Relaxed structures from a DFT study of the reaction SiH2I2* → SiHI2* + H* on Si-terminated tetragonal WSi2(112) precovered with 14.5 F per nm²

They can include metastable forms and reference structures, such as a clean host or a free molecule. Learned potentials proposed many of the starting structures, and made any amorphous part.

A slab (F18Si60W24), relaxed in rev-vdW-DF2 with the first 48 atoms held:
102
Lattice="12.8777 0 0 -3.2607 9.6582 0 0 0 27.5" pbc="T T F"
Si 3.079 3.092 6
Si 9.518 3.092 6
Si -0.154 6.311 6
Si 6.285 6.311 6
Si 3.051 9.531 6
Si 9.49 9.531 6
Si 5.51 2.3 6.67
Si 11.949 2.3 6.67
Si 2.276 5.519 6.67
Si 8.715 5.519 6.67
Si -0.957 8.739 6.67
Si 5.482 8.739 6.67
W 1.479 1.485 7.322
W 7.918 1.485 7.322
W 4.685 4.705 7.322
W 11.124 4.705 7.322
W 1.451 7.924 7.322
W 7.89 7.924 7.322
Si 3.887 0.671 7.973
Si 10.326 0.671 7.973
Si 0.654 3.89 7.973
Si 7.093 3.89 7.973
Si 3.86 7.109 7.973
Si 10.299 7.109 7.973
Si 3.085 3.098 8.643
Si 9.524 3.098 8.643
Si -0.148 6.317 8.643
Si 6.29 6.317 8.643
Si 3.057 9.537 8.643
Si 9.496 9.537 8.643
W 5.493 2.283 9.294
W 11.932 2.283 9.294
W 2.26 5.503 9.294
W 8.699 5.503 9.294
W -0.973 8.722 9.294
W 5.465 8.722 9.294
Si 1.462 1.468 9.946
Si 7.901 1.468 9.946
Si 4.668 4.688 9.946
Si 11.107 4.688 9.946
Si 1.435 7.907 9.946
Si 7.874 7.907 9.946
Si 3.893 0.676 10.616
Si 10.332 0.676 10.616
Si 0.66 3.896 10.616
Si 7.099 3.896 10.616
Si 3.866 7.115 10.616
Si 10.304 7.115 10.616
W 3.076 3.079 11.242
W 9.51 3.091 11.218
W 6.279 6.316 11.232
W 3.041 9.521 11.231
W -0.162 6.306 11.286
W 9.481 9.509 11.258
Si 2.279 5.474 11.931
Si 5.425 8.781 11.918
Si 11.883 2.301 11.972
Si -0.979 8.692 12.039
Si 5.504 2.25 12.051
Si 8.68 5.475 12.085
Si 7.977 1.511 12.522
Si 4.731 4.723 12.499
Si 11.058 4.669 12.518
Si 1.439 7.934 12.5
Si 1.502 1.435 12.577
Si 7.842 7.857 12.783
W 7.068 3.911 13.146
W 3.881 7.133 13.144
W 10.337 0.667 13.192
W 0.736 3.894 13.182
W 3.951 0.704 13.267
W 10.341 7.157 13.311
Si 9.453 9.484 13.809
Si -0.47 5.88 13.948
Si 6.2 6.168 13.854
Si 2.605 2.663 14.448
Si 2.564 8.772 14.419
Si 2.515 5.464 14.55
Si 5.745 8.562 14.479
Si -0.352 2.066 14.585
F 8.381 3.284 14.747
F 5.973 3.236 15.002
F -0.264 9.456 15.031
Si 5.37 1.684 15.1
Si 9.674 2.233 15.073
F 3.614 4.061 15.075
F 6.877 0.977 15.266
Si -1.325 8.172 15.297
F 10.647 3.517 15.391
Si 9.193 6.604 15.61
F 8.085 5.462 15.847
F 2.219 2.185 15.94
F -0.19 7.186 15.948
F 2.205 8.566 15.974
F 2.082 5.732 16.069
F 5.541 8.522 16.07
F -0.431 1.863 16.177
F 8.377 7.886 16.163
F 9.272 1.719 16.521
F 4.845 1.684 16.596
F -2.031 8.838 16.56
F 10.255 6.208 16.754
